First-principles data

zero-bias junction of FE Hf₀.₅Zr₀.₅O₂(001) (Pca2_1) with O-terminated RuO₂(100) on both sides, 8 cation planes thick, ordered alloy, rutile RuO2 strained to fit the film, abrupt single-domain model, polarization counted from cubic fluorite, with 1/2 O removed for each outermost cation at its top interface, polarized toward the top interface, polarity named as it started; RPBE on r2SCAN+rVV10 geometries (remark: not checked against measurements; the film didn't stay uniform, so its phase and any polarization are only the starting ones; the relaxation didn't fully converge; an electrode reconstructed; an energy is sensitive to spin; the reference film became distorted at an interface; includes any change in the interface's reconstruction); energy change from the stoichiometric interface (relative to O2 at 0 K, uncorrected): 2.47 eV per O removed